Simulation summary

Q: What does r2SCAN on r2SCAN+rVV10 geometries give for reacted XeF2 (split into Xe (on Ru) and 2 × F (on Ru)) on Ru(0001) with one hcp-bound O atom per four top-layer Ru atoms (2×2 periodicity) (0.99 nm⁻² coverage) (remark: other products may be lower)?
A: The work function of the adsorbate-covered surface is 5.43 eV.

Task: estimate the r2SCAN on r2SCAN+rVV10 geometries result for intact adsorbed acetone on bare NiSi(010), in the setting Pnma, whose b is the shortest axis (coverage 0.89 per nm²) (remark: the thin slab distorts; the surface is metastable, as it has a lower form).
Answer: work function of the adsorbate-covered surface 4.51 eV

Q: What does r2SCAN on r2SCAN+rVV10 geometries give for reacted SiH3(NEt2) (split into C4H10NSi (on Ir) and 3 × H (on Ir)) on adsorbate-free Ir(111) (0.98 nm⁻² coverage) (remark: other products may be lower)?
A: The work function of the adsorbate-covered surface is 4.32 eV.

Task: estimate the r2SCAN on r2SCAN+rVV10 geometries result for intact adsorbed MeOH on adsorbate-free Rh(111) (1.01 nm⁻² coverage).
Answer: work function of the adsorbate-covered surface 4.36 eV